{"compound": "OTi3Zn2", "space_group": "#213", "method": "Meep, on r2SCAN+rVV10", "wire-grid PER at 193 nm [dB]": 13.1, "wire-grid polarizer transmittance at 193 nm [%]": 26}
{"compound": "Ba2F2O2", "space_group": "#12", "method": "Meep, on r2SCAN with the gap of HSE06", "wire-grid PER at 193 nm [dB]": 2.6, "wire-grid polarizer transmittance at 193 nm [%]": 81}
{"compound": "Ba7Ti2Nb4O21", "space_group": "R-3m", "method": "Meep, on r2SCAN with the gap of HSE06", "wire-grid PER at 193 nm [dB]": 38.1, "wire-grid polarizer transmittance at 193 nm [%]": 26}
{"compound": "Mg2O3V", "space_group": "#164", "method": "Meep, on r2SCAN+U with the gap of HSE06", "wire-grid PER at 193 nm [dB]": 2.2, "wire-grid polarizer transmittance at 193 nm [%]": 84}
{"compound": "FeO5Ti2", "space_group": "#63", "method": "Meep, on r2SCAN+U with the gap of HSE06", "wire-grid PER at 193 nm [dB]": 45.7, "wire-grid polarizer transmittance at 193 nm [%]": 28}
{"compound": "fluorite-type CoSi2", "space_group": "Fm-3m", "method": "Meep, on r2SCAN", "wire-grid PER at 193 nm [dB]": 27.3, "wire-grid polarizer transmittance at 193 nm [%]": 37}
{"compound": "Dy6TlSi2", "space_group": "P-62m", "method": "Meep, on r2SCAN", "wire-grid PER at 193 nm [dB]": 17.1, "wire-grid polarizer transmittance at 193 nm [%]": 27}
{"compound": "CrCuO4", "space_group": "#63", "method": "Meep, on r2SCAN+U with the gap of HSE06", "wire-grid PER at 193 nm [dB]": 36.1, "wire-grid polarizer transmittance at 193 nm [%]": 27}
{"compound": "SrIr2Sn2", "space_group": "P4/nmm", "method": "Meep, on r2SCAN+rVV10", "wire-grid PER at 193 nm [dB]": 26.2, "wire-grid polarizer transmittance at 193 nm [%]": 28}
{"compound": "CLa", "space_group": "#139", "method": "Meep, on r2SCAN+rVV10", "wire-grid PER at 193 nm [dB]": 28.9, "wire-grid polarizer transmittance at 193 nm [%]": 28}
{"compound": "Ca2HfO4", "space_group": "#55", "method": "Meep, on r2SCAN with the gap of HSE06", "wire-grid PER at 193 nm [dB]": 3.2, "wire-grid polarizer transmittance at 193 nm [%]": 78}
{"compound": "B4Ca3Mn3O15Y", "space_group": "#6", "method": "Meep, on r2SCAN+U with the gap of HSE06", "wire-grid PER at 193 nm [dB]": 5.5, "wire-grid polarizer transmittance at 193 nm [%]": 69}
{"compound": "Ga4GeTe3", "space_group": "#221", "method": "Meep, on r2SCAN+rVV10", "wire-grid PER at 193 nm [dB]": 14.4, "wire-grid polarizer transmittance at 193 nm [%]": 29}
{"compound": "tellurantimony (Sb2Te3)", "system": "gap: own, wavelength: 193, period: 100, width: 30, height: 150", "method": "Meep, on r2SCAN+rVV10", "wire-grid PER at 193 nm [dB]": 13.7, "wire-grid polarizer transmittance at 193 nm [%]": 25}
{"compound": "C2STi3", "space_group": "#194", "method": "Meep, on r2SCAN+rVV10", "wire-grid PER at 193 nm [dB]": 24.0, "wire-grid polarizer transmittance at 193 nm [%]": 29}
{"compound": "NaAlSi2N4", "space_group": "I-4", "method": "Meep, on r2SCAN with the gap of HSE06", "wire-grid PER at 193 nm [dB]": 11.2, "wire-grid polarizer transmittance at 193 nm [%]": 46}